r2SCAN+rVV10 gives C8H6O5Pb in P21/c an elastic tensor component C46 of -3.6 GPa. DFT-r2SCAN gives Nb6W5Al in Immm an elastic tensor component C11 of 345 GPa, an elastic tensor component C12 of 163 GPa, an elastic tensor component C13 of 171 GPa, an elastic tensor component C22 of 359 GPa, an elastic tensor component C23 of 160 GPa and an elastic tensor component C33 of 337 GPa. DFT-r2SCAN gives Pd4CuAu4 in I4/mmm an elastic tensor component C11 of 241 GPa, an elastic tensor component C12 of 119 GPa, an elastic tensor component C13 of 154 GPa, an elastic tensor component C33 of 194 GPa, an elastic tensor component C44 of 62.8 GPa and an elastic tensor component C66 of 16.4 GPa. DFT-r2SCAN predicts that CaMg3GeN4 in Cm has an elastic tensor component C44 of 53.6 GPa, an elastic tensor component C55 of 93.8 GPa, an elastic tensor component C66 of 67.8 GPa, an elastic tensor component C15 of 1.6 GPa, an elastic tensor component C25 of -12.7 GPa and an elastic tensor component C35 of -19.5 GPa. r2SCAN+rVV10 predicts that NbP2S6 in P1 has an elastic tensor component C45 of -0.4 GPa, an elastic tensor component C46 of -3.0 GPa and an elastic tensor component C56 of -0.3 GPa. r2SCAN+rVV10 gives MgSiSe3 in P2_1/c an elastic tensor component C11 of 51.0 GPa, an elastic tensor component C12 of 22.0 GPa, an elastic tensor component C13 of 14.2 GPa, an elastic tensor component C22 of 61.2 GPa, an elastic tensor component C23 of 11.6 GPa and an elastic tensor component C33 of 39.4 GPa. DFT-r2SCAN predicts that La3TiAs5 in P6_3/mcm has an elastic tensor component C11 of 125 GPa, an elastic tensor component C12 of 51.7 GPa, an elastic tensor component C13 of 46.0 GPa, an elastic tensor component C33 of 123 GPa and an elastic tensor component C44 of 45.9 GPa. DFT-r2SCAN predicts that Rh5IrAl6 in Cmmm has an elastic tensor component C44 of 125 GPa, an elastic tensor component C55 of 125 GPa and an elastic tensor component C66 of 96.0 GPa. r2SCAN+rVV10 gives C12H14BrCuN2 in P-1 an elastic tensor component C24 of -5.5 GPa, an elastic tensor component C25 of -3.9 GPa, an elastic tensor component C26 of 5.6 GPa, an elastic tensor component C34 of -3.9 GPa, an elastic tensor component C35 of -7.8 GPa and an elastic tensor component C36 of 1.4 GPa. r2SCAN+rVV10 predicts that NaSnP in P6_3mc has an elastic tensor component C11 of 90.2 GPa, an elastic tensor component C12 of 21.1 GPa, an elastic tensor component C13 of 17.2 GPa, an elastic tensor component C33 of 46.5 GPa and an elastic tensor component C44 of 15.6 GPa. r2SCAN+rVV10 predicts that SrLaAgSe3 in Cmcm (remark: elastically unstable) has an elastic tensor component C44 of -2.7 GPa, an elastic tensor component C55 of 25.8 GPa and an elastic tensor component C66 of 32.9 GPa. DFT-r2SCAN gives VNi4Ge in C2/m an elastic tensor component C11 of 363 GPa, an elastic tensor component C12 of 170 GPa, an elastic tensor component C13 of 125 GPa, an elastic tensor component C22 of 323 GPa, an elastic tensor component C23 of 158 GPa and an elastic tensor component C33 of 381 GPa. r2SCAN+U gives Ca4Al3CrSiBO14 in P1 an elastic tensor component C24 of 0.7 GPa, an elastic tensor component C25 of 0.2 GPa, an elastic tensor component C26 of -1.8 GPa, an elastic tensor component C34 of 1.6 GPa, an elastic tensor component C35 of -0.8 GPa and an elastic tensor component C36 of 4.1 GPa. DFT-r2SCAN gives TiPtGa2 in P4/mmm an elastic tensor component C11 of 232 GPa, an elastic tensor component C12 of 138 GPa, an elastic tensor component C13 of 115 GPa, an elastic tensor component C33 of 226 GPa, an elastic tensor component C44 of 73.6 GPa and an elastic tensor component C66 of 64.0 GPa. r2SCAN+rVV10 predicts that C10H10Cl2HgN6O2 in P-1 has an elastic tensor component C11 of 24.5 GPa, an elastic tensor component C12 of 15.1 GPa, an elastic tensor component C13 of 6.2 GPa, an elastic tensor component C22 of 24.3 GPa, an elastic tensor component C23 of 14.3 GPa and an elastic tensor component C33 of 37.2 GPa. r2SCAN+U gives MgMnVF6 in P4_2nm an elastic tensor component C11 of 122 GPa, an elastic tensor component C12 of 96.8 GPa, an elastic tensor component C13 of 76.9 GPa, an elastic tensor component C33 of 179 GPa, an elastic tensor component C44 of 34.4 GPa and an elastic tensor component C66 of 89.0 GPa. r2SCAN+rVV10 predicts that SrCuInSe3 in P2_1/m has an elastic tensor component C44 of 25.6 GPa, an elastic tensor component C55 of 28.1 GPa, an elastic tensor component C66 of 34.4 GPa, an elastic tensor component C15 of -1.2 GPa, an elastic tensor component C25 of 0.7 GPa and an elastic tensor component C35 of 3.2 GPa. r2SCAN+U gives beta-BiFeO3 an elastic tensor component C44 of 85.3 GPa, an elastic tensor component C55 of 64.4 GPa and an elastic tensor component C66 of 99.7 GPa. DFT-r2SCAN gives Zr6NbBi2 in P-62m an elastic tensor component C11 of 135 GPa, an elastic tensor component C12 of 116 GPa, an elastic tensor component C13 of 70.4 GPa, an elastic tensor component C33 of 136 GPa and an elastic tensor component C44 of 63.9 GPa. DFT-r2SCAN predicts that Pd2Zn3Al2 in C2/m has an elastic tensor component C11 of 234 GPa, an elastic tensor component C12 of 113 GPa, an elastic tensor component C13 of 71.1 GPa, an elastic tensor component C22 of 163 GPa, an elastic tensor component C23 of 140 GPa and an elastic tensor component C33 of 193 GPa. r2SCAN+U gives La2CuMnO6 in C2/m an elastic tensor component C46 of -26.9 GPa. DFT-r2SCAN gives K3PuO4(OH)2·2H2O in P2_1/c an elastic tensor component C44 of 10.0 GPa, an elastic tensor component C55 of 20.1 GPa, an elastic tensor component C66 of 11.3 GPa, an elastic tensor component C15 of -2.8 GPa, an elastic tensor component C25 of -0.7 GPa and an elastic tensor component C35 of 4.0 GPa. DFT-r2SCAN gives Zr6C3N2 in C2/m an elastic tensor component C46 of 1.4 GPa. r2SCAN+rVV10 predicts that La3SiN in Pnma has an elastic tensor component C44 of 25.9 GPa, an elastic tensor component C55 of 25.0 GPa and an elastic tensor component C66 of 28.9 GPa.